Task: estimate the r2SCAN result for rhodium at the gallium position ($\mathrm{Rh_{Ga}}$) in gallium phosphide (spin-polarized, total moment 0 μB at charge state +2 and 1 μB at charge state +1) (remark: one charge would lose its carrier to a band; such barriers missed their lab check, and real ones can be far lower).
Answer: classical capture barrier from the configuration-coordinate curves (hole capture at charge +1) 0.05 eV and Marcus capture barrier (hole capture at charge +1) 0.04 eV

Task: estimate the r2SCAN on r2SCAN+rVV10 geometries result for a C atom (in C9H17N2O3Zr; bonded to H, 2 C and Zr; C-C 1.38 to 1.42 Å, C-Zr 2.53 Å) of the adsorbed product of the step O-Zr(C5H5)(NMe2)2* + O3 → O-Zr(NMe2)2(C5H5O3)* (earlier: ZrCp(NMe2)3 binds at O-H and loses NMe2 as HNMe2) on α-cristobalite SiO2(101) with 4.9 single silanols per nm² (coverage 0.61 per nm²) (remark: the product may have lower forms; less sure, as electrons probably drifted into a level that the hole pulls down).
Answer: Bader charge of C (with the core hole, counting its charge) -1.25 e and adsorbate's gain of Bader electrons with the core hole (which overstates the charge transfer) 0.09

Q: What does r2SCAN on HSE06 geometries give for In on Hf's site next to interstitial H in monoclinic HfO2 in P21/c (charge +1, spin 1/2, about C1 symmetry, nucleus: In with 6 O at 2.07 to 2.33 Å, part of the defect, 2.51 Å from the atom with the most spin)?
A: The quadrupole coupling eQVzz/h of ¹¹⁵In is 136 MHz and the net spin on the atom (in its Voronoi cell) is 0.001 electrons.

Q: What does HSE06 give for a vacant oxygen site near the boundary between the Al$_{2}$O$_{3}$ overlayer and arsenic-terminated In$_{0.5}$Ga$_{0.5}$As(001) (2.1 Å into the amorphous Al2O3 from interface 2, the lower As-terminated (001) face of In0.5Ga0.5As against Al2O3, at a site bonded to 3 Al, Fermi level at the VBM of In0.5Ga0.5As, against O2 molecules) (remark: one site in one model; not checked against measurements)?
A: The formation energy (charge 0) is 5.74 eV.

Q: What does PBE0-D3(BJ)/SMD//B3LYP-D4 give for the aqueous cleavage of the Ge-O bond of Ge(OH)F2-OSiH3 (a cluster model of SiGe's oxide) by HF2⁻ (3 further explicit waters, etchant at 1 mol/L, associative path) (remark: this method missed its lab check)?
A: The Gibbs energy of the reactant complex relative to the separated reactants (25 °C) is 14.7 kJ/mol, the Gibbs energy of the first intermediate relative to the separated reactants (adduct, 25 °C) is -28.0 kJ/mol, the Gibbs energy of the second transition state relative to the separated reactants (Ge-F forms and H transfer, 25 °C) is -2.5 kJ/mol, the Gibbs energy of the second intermediate relative to the separated reactants (adduct, 25 °C) is -29.8 kJ/mol, the Gibbs energy of the third intermediate relative to the separated reactants (adduct, 25 °C) is -36.8 kJ/mol and the Gibbs energy of the fourth transition state relative to the separated reactants (Ge-O breaks, 25 °C) is -8.3 kJ/mol.

Q: What does DD-PBE0 on r2SCAN geometries give for nickel interstitial in amorphous GeSe (midgap Fermi level) (remark: not checked against measurements; a learned potential made the glass)?
A: The most stable charge state is 0.00 e.

Task: estimate the HSE06 result for the zirconium–nitrogen complex ($\mathrm{Zr_{Al}}$–$\mathrm{N_{i}}$) in aluminum nitride (charge +1, spin 1/2, about C1 symmetry, nucleus: Al with 4 N at 1.79 to 1.86 Å, 1.79 Å from the atom with the most spin) (remark: the isotropic part lacks core polarization).
Answer: isotropic ²⁷Al hyperfine coupling a -14.2 MHz and axial ²⁷Al hyperfine coupling b (A∥ = a + 2b) 1.38 MHz

Q: What does PBEsol on HSE06 geometries give for Mg on Hf's site next to Sr on Hf's site in HfZrO4 in Pc (polar orthorhombic phase, Hf and Zr in alternate (001) planes, charge -1, spin 1/2, about C1 symmetry, nucleus: Mg with 7 O at 1.92 to 2.31 Å, part of the defect, 2.13 Å from the atom with the most spin) (remark: this charge is never the stable one; the isotropic part lacks core polarization)?
A: The isotropic ²⁵Mg hyperfine coupling a is 1.80 MHz and the axial ²⁵Mg hyperfine coupling b (A∥ = a + 2b) is -0.22 MHz.

Q: What does HSE06 give for molybdenum at the aluminum position ($\mathrm{Mo_{Al}}$) in sapphire (alumina) (spin-polarized, total moment 1 μB at charge state -2 and 0 μB at charge state -3) (remark: such values missed their lab check)?
A: The emission width at 0 K (hole capture at charge -3) is 0.71 eV.

Task: estimate the LAK on r2SCAN geometries result for an O atom (bonded to 1 In, 1 Ga and 2 Zn; to 1 Ga and 2 Zn without the defect; 3.62 Å from the defect) at interstitial H (charge -1; as a hydroxyl; nearest metals Zn at 2.5 Å, Zn at 2.6 Å, Ga at 2.7 Å, In at 2.9 Å and Zn at 3.0 Å) in amorphous InGaZnO_x (In/Ga/Zn molar ratio 1/1/2) (remark: such values missed their lab check; a learned potential made the glass; metals trap two of the electrons, and in HSE06 such forms are almost never as stable as charge +1; includes a lasting rearrangement of the glass).
Answer: quadrupole coupling C_Q of ¹⁷O -2.05 MHz

Q: What does r2SCAN+rVV10 give for polar orthorhombic Hf$_{0.5}$Zr$_{0.5}$O$_{2}$ (space group Pca2_1) with 6.25% of the cations replaced by Al and 3.12% of the anions replaced by Cl (stress-free, Hf$_{15}$Zr$_{15}$Al$_{2}$O$_{62}$Cl$_{2}$ SQS supercell, one configuration)?
A: The mean Born effective charge of Al is 3.29 e, the mean Born effective charge of Hf is 5.24 e, the mean Born effective charge of Zr is 5.28 e, the mean Born effective charge of O is -2.62 e and the mean Born effective charge of Cl is -1.12 e.

Task: estimate the PBEsol on HSE06 geometries result for the titanium–hydrogen complex ($\mathrm{Ti_{Hf}}$–$\mathrm{H_{i}}$) in zircon-type hafnium silicate (charge 0, spin 1/2, about C1 symmetry, nucleus: Ti with 8 O at 2.03 to 2.33 Å, part of the defect and with the most spin) (remark: transition-metal guests' couplings missed their lab check; the orbital term is left out, and may be large).
Answer: axial ⁴⁷Ti hyperfine coupling b (A∥ = a + 2b) 17.2 MHz